| Formula | Method | Remark | Minimum energy thermochemically required for the reaction at 0 K [eV] |
|---|---|---|---|
| gas-phase electron-impact dissociative ionization NbO(NH$_{2}$) + e⁻ → O⁺ + Nb(NH$_{2}$) + 2e⁻ | B2GP-PLYP-D3(BJ)//ωB97X-D3(BJ) | not checked against measurements | 21.18 |
| dissociative electron attachment to gas-phase MoCl(CO)₂ yielding Mo(CO)₂⁻ + Cl | ωB97M-V//ωB97X-D3(BJ) | not checked against measurements; unsure, as CCSD(T) disagrees; a ground state's spin is unsure | 3.37 |